When the (11-20) facet of ordered Ga0.5Al0.5N [P3m1] (film 9.5 angstroms in thickness) is calculated with DFT (LDA), the ionization potential is 6.1 eV.